First-principles data

When HfO8Ti3 [No. 8] is calculated with DFT-PBEsol, the shortest Hf–neighbor distance in the first coordination shell is 1.983 Å and the longest Hf bond length in the first coordination shell is 2.201 Å.